Computed values

ordered Ga0.75Al0.25P (P-43m), K incorporated on the Ga sublattice, atomically ordered alloy | DD-RSH-CAM | free-to-bound emission linewidth at 300 K (hole capture in charge state -2): 0.23 eV
GaAl3P4 (P-43m), Co on Ga's site, an ordered alloy | HSE (remark: this method missed its lab check on levels) | full width at half maximum of the emission band at 300 K for electron capture at charge 0: 0.26 eV
HfZrO4 (Cmmm), interstitial Mn | DD-RSH-CAM (remark: a lower state may be missing; this method missed its lab check on levels) | full width at half maximum of the emission band at 300 K for electron capture at charge +3: 0.89 eV
ordered Mg0.125Zn0.875Se (F-43m), Cu incorporated on the Mg sublattice, atomically ordered alloy | HSE (remark: this method missed its lab check on levels) | full width at half maximum of the emission band at 300 K for electron capture at charge 0: 0.25 eV
ZrSiO4 (I41/amd), N on O's site | DD-RSH-CAM (remark: this method missed its lab check on levels) | full width at half maximum of the emission band at 300 K for electron capture at charge 0: 0.78 eV
MgZnSe2 (P-4m2), Pt on Zn's site, an ordered alloy | HSE | free-to-bound emission linewidth at 300 K (hole capture in charge state -1): 0.52 eV